Computed values

Q: What does derived from a calculation of effective masses (r²SCAN on HSE06+D3's structure, without spin-orbit coupling) give for Hg1 I5 La1 in C2/m?
A: The smallest electron effective mass parallel to the layers from r²SCAN is 0.77 m0 and the largest-to-smallest conduction-band effective mass ratio in the layer plane from r2SCAN is 9.8.

Task: estimate the derived from a calculation of effective masses (r²SCAN on HSE06+D3's structure, without spin-orbit coupling) result for I7 La1 Mg2 in Cmcm.
Answer: smallest electron effective mass parallel to the layers from r²SCAN 0.66 m0 and largest-to-smallest conduction-band effective mass ratio in the layer plane from r2SCAN 75.9